[DFT (PBEsol)] Rb2P5N [Fmmm, orthorhombic] (remark: doubtful: two programs disagree under PBEsol): ΔH_mix relative to RbN3 (I4/mcm) and RbP3 (I4/mcm) = 0.096 meV atom⁻¹